According to r2SCAN meta-GGA, ScGa7N8 [Cm] (remark: signs depend on the cell's orientation) has a piezoelectric strain coefficient (d31) of -0.1 pC/N, a piezoelectric strain coefficient (d32) of 0.4 pC/N, a piezoelectric strain coefficient (d33) of -0.3 pC/N and a piezoelectric strain coefficient (d35) of -3.4 pC/N.
At the r2SCAN+U and HSE06 level, Ca2CoSi2O7 [P-421m] (remark: signs depend on the cell's orientation) shows a piezoelectric strain coefficient (d14) of 7.0 pC/N and a piezoelectric strain coefficient (d36) of -2.0 pC/N.
According to r2SCAN+U and HSE06, Co₃V₂O₈ (cobalt orthovanadate) [Cmc2₁] (remark: signs depend on the cell's orientation) has a piezoelectric strain coefficient (d15) of 0.1 pC/N, a piezoelectric strain coefficient (d24) of 1.2 pC/N, a piezoelectric strain coefficient (d31) of 0.1 pC/N, a piezoelectric strain coefficient (d32) of 0.1 pC/N and a piezoelectric strain coefficient (d33) of -0.5 pC/N.
At the r2SCAN meta-GGA level, RbB3O5 [P212121] (remark: signs depend on the cell's orientation) shows a piezoelectric strain coefficient (d14) of 9.5 pC/N, a piezoelectric strain coefficient (d25) of 2.8 pC/N and a piezoelectric strain coefficient (d36) of 2.9 pC/N.
At the r2SCAN+U and HSE06 level, SrZnMnF₆ [P312] (remark: signs depend on the cell's orientation) shows a piezoelectric strain coefficient (d14) of 0.4 pC/N and a piezoelectric strain coefficient (d22) of -1.6 pC/N.
According to r2SCAN+rVV10 and r2SCAN, BiInSe₂ [R3m] (remark: signs depend on the cell's orientation) has a piezoelectric strain coefficient (d15) of 52.4 pC/N, a piezoelectric strain coefficient (d22) of -16.7 pC/N, a piezoelectric strain coefficient (d31) of -11.6 pC/N and a piezoelectric strain coefficient (d33) of 86.8 pC/N.
At the r2SCAN meta-GGA level, BaAg₂GeS₄ [I222] (remark: signs depend on the cell's orientation) shows a piezoelectric strain coefficient (d14) of 4.1 pC/N, a piezoelectric strain coefficient (d25) of -8.4 pC/N and a piezoelectric strain coefficient (d36) of 2.3 pC/N.
According to r2SCAN+rVV10 and r2SCAN, HgCd₂Te₃ [Cmc2₁] (remark: signs depend on the cell's orientation) has a piezoelectric strain coefficient (d15) of -7.0 pC/N, a piezoelectric strain coefficient (d24) of -7.2 pC/N, a piezoelectric strain coefficient (d31) of -2.3 pC/N, a piezoelectric strain coefficient (d32) of -1.7 pC/N and a piezoelectric strain coefficient (d33) of 2.9 pC/N.
According to r2SCAN+U and HSE06, LiMnFeF6 [P321] (remark: signs depend on the cell's orientation) has a piezoelectric strain coefficient (d11) of 1.5 pC/N and a piezoelectric strain coefficient (d14) of 6.3 pC/N.
At the r2SCAN+rVV10 and r2SCAN level, 2H-molybdenum sulfide selenide [P6₃mc] (remark: signs depend on the cell's orientation) shows a piezoelectric strain coefficient (d15) of 3.3 pC/N, a piezoelectric strain coefficient (d31) of -0.1 pC/N and a piezoelectric strain coefficient (d33) of 5.4 pC/N.
At the r2SCAN+U and HSE06 level, AgNi2RuO6 [R3] (remark: signs depend on the cell's orientation) shows a piezoelectric strain coefficient (d11) of -2.6 pC/N, a piezoelectric strain coefficient (d14) of 0.3 pC/N, a piezoelectric strain coefficient (d15) of -3.1 pC/N, a piezoelectric strain coefficient (d22) of 1.7 pC/N, a piezoelectric strain coefficient (d31) of 0.4 pC/N and a piezoelectric strain coefficient (d33) of -3.9 pC/N.
At the r2SCAN meta-GGA level, LiBa₄CuO₄(CO₃)₂ [I4̄2m] (remark: signs depend on the cell's orientation) shows a piezoelectric strain coefficient (d14) of 14.2 pC/N and a piezoelectric strain coefficient (d36) of 3.5 pC/N.
According to r2SCAN+rVV10 and r2SCAN, AgMgGaTe₃ [Cm] (remark: signs depend on the cell's orientation) has a piezoelectric strain coefficient (d11) of 2.5 pC/N, a piezoelectric strain coefficient (d12) of -1.4 pC/N, a piezoelectric strain coefficient (d13) of -1.1 pC/N, a piezoelectric strain coefficient (d15) of 1.0 pC/N, a piezoelectric strain coefficient (d24) of -3.4 pC/N and a piezoelectric strain coefficient (d26) of -6.2 pC/N.
At the r2SCAN+rVV10 and r2SCAN level, TeS [P1] (remark: signs depend on the cell's orientation) shows a piezoelectric strain coefficient (d21) of -10.6 pC/N, a piezoelectric strain coefficient (d22) of 33.0 pC/N, a piezoelectric strain coefficient (d23) of -2.9 pC/N, a piezoelectric strain coefficient (d24) of 3.2 pC/N, a piezoelectric strain coefficient (d25) of -27.8 pC/N and a piezoelectric strain coefficient (d26) of 68.2 pC/N.
At the r2SCAN meta-GGA level, In₄Sn₃O₁₂ [P1] (remark: signs depend on the cell's orientation) shows a piezoelectric strain coefficient (d21) of 1.9 pC/N, a piezoelectric strain coefficient (d22) of -5.8 pC/N, a piezoelectric strain coefficient (d23) of 4.0 pC/N, a piezoelectric strain coefficient (d24) of -3.2 pC/N, a piezoelectric strain coefficient (d25) of -3.4 pC/N and a piezoelectric strain coefficient (d26) of 6.2 pC/N.
According to r2SCAN meta-GGA, Zn₂Sn₂AsP₃ [C2] (remark: signs depend on the cell's orientation) has a piezoelectric strain coefficient (d34) of 0.4 pC/N and a piezoelectric strain coefficient (d36) of 0.6 pC/N.